amorphous-phase InGaZnO₄, Ga atom (bonded to 4 O; to 5 O without the defect; 2.41 Å from the defect) at interstitial H (charge -1; as a hydroxyl; nearest metals Zn at 2.4 Å, Ga at 2.4 Å, Zn at 2.5 Å, In at 2.7 Å and In at 2.8 Å) by LAK on r2SCAN geometries (remark: such values missed their lab check; a learned potential made the glass; metals trap two of the electrons, and in HSE06 such forms are almost never as stable as charge +1) → C_Q (e²qQ/h) of ⁷¹Ga -13.3 MHz
CF₂BrCF₂⁺ formation from gas-phase CF₂BrCF₂Br (e⁻ + CF₂BrCF₂Br → CF₂BrCF₂⁺ + Br + 2e⁻), parent molecule: 1,2-dibromotetrafluoroethane by CCSD(T)//ωB97X-D3(BJ) → reaction threshold energy from thermochemistry at 0 K 11.67 eV
isolated Bi atom on a suspended pristine 1H-MoSe₂ monolayer, adsorption configuration, supercell of 81 atoms excluding the adatom by r2SCAN+rVV10 → highest occupied level relative to vacuum on the atom side -5.15 eV, LUMO level, with the atom-side vacuum level as zero -3.96 eV
Al,Ti-codoped polar orthorhombic (Pca2_1) Hf₀.₅Zr₀.₅O₂ with Al on 12.5% and Ti on 6.25% of the cation sites and compensating vacancies on 3.12% of the O sites, unstressed, one Hf₁₃Zr₁₃Al₄Ti₂O₆₂ SQS, uniform polarization inversion, polar → tetragonal → reversed polar by r2SCAN+rVV10 (remark: not checked against measurements; a more distorted form of the stress-free polar phase is lower; the tetragonal structure is distorted; the reversed state isn't stable) → activation energy to reach the tetragonal phase 22.5 meV per formula unit
4H-SiC (P63mc), interstitial O, net spin 1 μB at charge -1 and 0 μB at charge -2, in a metastable form at charge -1 by hybrid DFT (HSE06) (remark: one charge is never the lowest (negative U); the carrier changes its orbital on the way; such barriers missed their lab check, and real ones can be far lower) → ΔEb for electron capture, q = -1 (classical, from potential energy curves along the configuration coordinate) 0.27 eV, ΔEb for e⁻ capture (Marcus), initial charge state -1 0.74 eV, ΔEb for h⁺ capture (Marcus), initial charge state -2 0.01 eV
the second transition state in the aqueous cleavage of the Si-H bond of SiH(SiH3)2-H (a cluster model of silicon) by water (helped by F⁻), 3 further explicit waters, etchant at 1 mol/L, associative path; at this point: Si-H breaks and 2 H transfers by ωB97M-V/SMD//B3LYP-D4 → Si-H WBO (bond to leaving group) 0.30, IAO charge on the central Si atom 0.57 e, partial charge on the leaving hydrogen from intrinsic atomic orbital analysis -0.31 e
a-HfO₂ slab with 6.7 surface OH per nm², reaction [C5H7O2]* + MoCl5 → Cl* + [C5H7O2]MoCl4* at a full inhibitor layer of acetylacetone (enol) (bound by Hacac + OH* → C5H7O2* + H2O; 3.3 per nm²), less one molecule per cell,, 1.19 nm² supercell, gas pressure 10 Pa by transition-state theory on HSE06-D3(BJ)//r2SCAN+rVV10 (remark: not checked against measurements; its electronic state is in doubt; one patch of a glass that a learned potential made; with estimated vibrations) → log10 of the rate constant from the adsorbed state in s⁻¹ at 400 °C 5.8
initially clean monoclinic ZrO₂(1̄11) with 5.3 HF per nm² adsorbed, removal of one surface atom as H2O(g), 1.33 nm² surface cell by RPBE//r2SCAN+rVV10 (remark: not checked against measurements; a rebuilt layer, which a real surface needn't reach; an upper bound) → lowest removal energy found among the sites, with any ligands supplied by the surface 0.62 eV
In-Ga-Zn oxide (amorphous, 1:2:1 metal atomic ratio), O atom (bonded to 3 In; to 4 In without the defect; 3.33 Å from the defect) at an O vacancy (charge 0; the missing O was bonded to 3 In and 1 Ga; nearest metals In at 1.3 Å, Ga at 2.0 Å, In at 2.4 Å, In at 2.5 Å and Zn at 3.1 Å) by HSE06 on r2SCAN geometries (remark: such values missed their lab check; a learned potential made the glass) → ¹⁷O quadrupolar coupling constant C_Q 5.07 MHz
the fcc Cu(111) / Pd3Si-terminated Fe2P-type Pd2Si(0001) junction, listed from the bottom up, matched at 7:1 surface cells, strained by up to 1.7%, each crystal's close-packed rows turned from the last one's by 10° by DFT (PBEsol) (remark: the same calculation in r2SCAN missed its lab check; an idealized interface) → W_adh, Pd₂Si on Cu 2.61 J/m2
gas-phase ion-pair formation e⁻ + RhMe(CO)2 → Rh(CO)2⁺ + CH3⁻ + e⁻ by r2SCAN-D4//ωB97X-D3(BJ) (remark: not checked against measurements; a ground state's spin is unsure) → reaction threshold energy from thermochemistry at 0 K 10.33 eV
HfO₂ in the polar orthorhombic phase (space group Pca2_1, No. 29) with uncompensated V_O on 3.12% of O sites, (001) film at 0% biaxial strain, Hf32O62 cell, uniform polarization reversal through the tetragonal structure by DFT (r2SCAN) (remark: not checked against measurements) → energy difference between the reversed and initial states at fixed dopant positions 0.0 meV per formula unit, c-axis spontaneous polarization, half the polarization change on switching 53.2 μC/cm²
Hf-substituted anatase TiO₂ (6 Hf on Ti sites per 8 formula units), one special quasirandom structure, stress-free by r2SCAN+rVV10 (remark: this method missed its lab check; these methods wrongly put other TiO2 phases below rutile) → energy difference ΔE relative to the rutile structure 18.8 meV per formula unit
Ru (Fm-3m), interstitial B at the coherent twin boundary on (111) by RPBE on r2SCAN geometries (remark: not checked against measurements) → segregation energy for the most stable site in the planar fault, with negative values meaning binding 0.767 eV, minimum segregation energy among sites near the fault, negative if attractive 0.030 eV
N adlayer on the mixed Al/Ni-terminated NiAl(110) surface, surface cell area 0.94 nm² by r2SCAN+rVV10//rev-vdW-DF2 (remark: not checked against measurements; the surface itself rearranges; at best metastable in rev-vdW-DF2) → average formation energy per adsorbate at a coverage of 12.8 nm⁻², relative to gas-phase N₂ -0.16 eV, average formation energy per adsorbate at a coverage of 13.8 nm⁻², relative to gas-phase N₂ -0.11 eV
substitutional nitrogen impurity (N_O) in amorphous In-Ga-Zn-O of composition In:Ga:Zn = 2:1:1, O site with d(O–Ga) = 1.87 Å and d(O–In) = 2.10, 2.25 Å in the defect-free cell by DD-PBE0 (remark: a learned potential made the glass; not checked against measurements, and a related check on crystals missed; one site in one model) → reaction energy for filling the oxygen vacancy with ½N₂ (charge state 0 → -1, Fermi level at the CBM, negative if favorable) -0.03 eV, reaction energy for filling the oxygen vacancy with ½N₂ (charge state +2 → -1, Fermi level at the CBM, negative if favorable) -0.48 eV
neutral Sn atom interacting with a neutral Re atom in vacuum, lowest state identified, atoms colliding head-on, vs. initial relative kinetic energy by scalar-relativistic r2SCAN (remark: not checked against measurements) → turning-point distance for a collision energy of 300 eV 0.990 angstrom, turning-point distance for a collision energy of 1000 eV 0.744 angstrom, turning-point distance for a collision energy of 3000 eV 0.549 angstrom
Al(CH₃)₃Cl* dissociation to Al(CH₃)₃* + Cl* at the (211) surface of rhodium by harmonic transition-state theory on optB88-vdW//rev-vdW-DF2 (remark: the same calculation in rev-vdW-DF2 missed its lab check on barriers; a pose with a barely broken bond is lower; the saddle is mainly another motion than the bond's breaking; further bonds break past the saddle) → log10 kf(200 °C) in s⁻¹ 11.1, log10 kf(300 °C) in s⁻¹ 11.4, log10 kf(400 °C) in s⁻¹ 11.6
neutral Tc atom interacting with a neutral Bi atom in vacuum, lowest-energy spin-unrestricted solution found by scalar-relativistic ωB97M-V (remark: unlike r2SCAN's) → number of excess majority-spin electrons at a distance of 0.5 Å 2, number of excess majority-spin electrons at a distance of 1 Å 0.00, number of excess majority-spin electrons at a distance of 1.5 Å 0.00, number of excess majority-spin electrons at a distance of 2.2 Å 2, number of excess majority-spin electrons at a distance of 2.4 Å 2
fluorinated β-Ga2O3(010), with 11.6 F per nm², ligand transfer F* + TiCl4 → Cl* + TiFCl3, which hands Cl to a top Ga atom (originally bonded to 3 F and 2 O; already with 1 Cl in place of as many F), 1.37 nm² cell by ωB97M-V//r2SCAN+rVV10 (remark: not checked against measurements; the surface is metastable, as it has a lower form) → reactant adsorption energy before reaction (negative means binding) -1.25 eV, energy of reaction from the isolated reactants to the adsorbed products, without desorption -1.45 eV
Cu(Al) Σ11 (113)/[11̄0] symmetric tilt grain boundary, fcc Cu host with Al at the boundary, one solute per 0.85 nm² of GB, occupying the most loosely packed Cu site by DFT (r2SCAN) (remark: this method missed its lab check) → segregation energy relative to a substitutional site in bulk Cu (negative = favorable segregation) -0.10 eV
oxygen vacancy near the a-HfO₂/a-InGaZn₄O₇ interface, a-HfO₂ side, 3.1 Å from interface 2, local coordination 3 Hf + 1 Zn by HISS (remark: one site in one model; one charge is only metastable; the same calculation in HSE06 missed its lab check) → Fermi level above the amorphous InGaZn₄O₇ VBM at which charge states +1 and 0 have equal formation energy 4.23 eV
In-Ga-Zn oxide (amorphous, 1:3:6 metal atomic ratio), O atom (bonded to 1 In, 1 Ga and 2 Zn; 2.93 Å from the defect) at an O vacancy holding one H (charge +1; as H on metal; the missing O was bonded to 1 In, 2 Ga and 1 Zn; nearest metals Ga at 1.8 Å, Zn at 1.9 Å, In at 2.6 Å, Ga at 2.9 Å and Ga at 3.3 Å) by LAK on r2SCAN geometries (remark: such values missed their lab check; a learned potential made the glass; includes a lasting rearrangement of the glass) → ¹⁷O quadrupolar coupling constant C_Q 2.23 MHz
tetragonal CuAl₂ (No. 140), O interstitial defect (Oᵢ) by LAK + defect scattering theory (remark: not checked against measurements) → orientationally averaged specific residual resistivity (dilute limit) 8.47 μΩ cm per at.%
beta-Si₃N₄ (No. 176), Ta interstitial defect (Taᵢ), charge 0, spin 1/2, about S6 symmetry, nucleus: Si with 4 N at 1.73 to 1.75 Å, 3.48 Å from the atom with the most spin, mean of 6 alike by hybrid DFT (HSE06) → net spin within the atom's Voronoi cell 0.003 electrons
cubic Mo (No. 229), free-standing [110] NW (diameter 1.71 nm), 65 atoms/cell by DFT (r2SCAN) → mean bond-length relaxation (d_relaxed − d_ideal)/d_ideal from the ideal cut -1.4 %, maximum internuclear distance across the wire 15.9 angstrom
α-cristobalite SiO2(101) with 4.9 Si-H per nm², etch step (*O)3SiH + HF(g) + HF(g) → (*O)2SiHF + *OH + HF(g) (HF breaking the Si-O back bond, with a second HF as the proton's relay), 1.63 nm² surface cell by rev-vdW-DF2//r2SCAN+rVV10 (remark: not checked against measurements; a better way to the gas may need less) → desorption energy of the gas-phase product 0.32 eV
gaseous SnF3Cl, name: chlorotrifluorotin by binary-encounter-Bethe (BEB) theory on Hartree-Fock orbitals with an ωB97M-V threshold → maximum of the total ionization cross section σ_ion(E) for electron collisions 8.13 Å²
surface decomposition of SiBrCl* to SiCl* + Br* on the Si termination of tetragonal-phase WSi₂(112) by harmonic transition-state theory on rev-vdW-DF2 (remark: this method missed its lab check on barriers) → log10 kf(200 °C) in s⁻¹ 10.6, log10 kf(300 °C) in s⁻¹ 10.9, log10 kf(400 °C) in s⁻¹ 11.2, log₁₀(k_−1/s⁻¹), reverse step, per site with θ = 1 for each reacting adsorbate, T = 300 °C 8.4
NH₃ adsorbed on the Al/Ir-terminated IrAl(110) surface by detailed balance with unit sticking on optB88-vdW//rev-vdW-DF2 (remark: the same calculation in rev-vdW-DF2 missed its lab check on binding energies) → log10 of the desorption rate constant in s⁻¹ at 200 °C 7.1, log10 of the desorption rate constant in s⁻¹ at 300 °C 8.5, log10 of the desorption rate constant in s⁻¹ at 400 °C 9.4
interstitial H at the coincidence interface of C54 TiSi2(001) with Ru(0001), solute coverage of one atom per 0.79 nm², 1 surface cells matched to 3, twisted by 29.9°, Ru under 2% and 1.4% strain, shortest axis taken as a and longest as c by DFT (PBEsol) (remark: the same calculation in r2SCAN missed its lab check; an idealized interface, with no sites tried inside the Ru; the conductor would break within itself first) → Δ(2γ_int) per solute atom in the Rice-Wang model, solute on the Ru fracture surface (negative = embrittling) -1.04 eV
bond-breaking step that turns adsorbed Al(C₂H₅)F₂ into adsorbed Al(C₂H₅)F plus fluorine adatom on Al/Co-terminated CoAl(110) by RPBE//rev-vdW-DF2 → Ea from the adsorbed reactant 0.64 eV, ETS − E(gas-phase reactant) -0.29 eV